Compound & Space group & Functional & Calculated electronic band gap [eV] \\
\hline
monoclinic potassium nitrite (KNO$_2$) & Cm, #8 & r2SCANh & 4.06 \\